First-principles data

InAl2Sb3 (space group Pm) by TASK → calculated largest energy gap near the Fermi level 1.656 eV, calculated electronic gap between occupied and empty levels 1.656 eV
YInGeS₄ (space group P2₁), neutral antisite In on the Y sublattice, 28 atoms per supercell by DD-RSH-CAM → calculated largest energy gap near the Fermi level 1.756 eV, calculated electronic gap between occupied and empty levels 1.756 eV
CuBC₄N₄ (space group P-43m), substitutional Co on the B site, site fraction 1/4 by HSE12s → calculated largest energy gap near the Fermi level 1.585 eV, calculated electronic gap between occupied and empty levels 1.096 eV, total magnetic moment per cell 2 μ_B, maximum spin magnetic moment on a single atom 1.968 μ_B
Mo₃InS₃ (space group P6₃/m), neutral vacancy on the S sublattice, 28 atoms per supercell by HSE06 → calculated largest energy gap near the Fermi level 0.247 eV, calculated electronic gap between occupied and empty levels 0.247 eV
SrScAgSSe₂ (space group Cmcm) by DD-r²SCANH → calculated largest energy gap near the Fermi level 1.977 eV, calculated electronic gap between occupied and empty levels 1.977 eV
ordered Ga₀.₈Al₀.₂N (space group Imm2), substitutional As on the N site (next to 4 Ga), site fraction 1/25 by TM → calculated largest energy gap near the Fermi level 1.567 eV, calculated electronic gap between occupied and empty levels 1.567 eV; vs measured: Ga0.8Al0.2N (alloy, P63mc): optical gap = 3.88 eV (film, 298 K, n-type, on sapphire, transmission cut-off near 320 nm, optical transmission)
ordered In₀.₅Ga₀.₅Se (space group P-6m2) by HSE06+D3(BJ) → calculated largest energy gap near the Fermi level 1.270 eV, calculated electronic gap between occupied and empty levels 1.270 eV
B8 MgTe, substitutional Ti on the Mg site, site fraction 1/36 by HSE06 (remark: doubtful) → calculated largest energy gap near the Fermi level 1.117 eV, calculated electronic gap between occupied and empty levels 1.117 eV; vs measured: undoped MgTe (phase not stated): band gap = 3.5 eV (approximate value)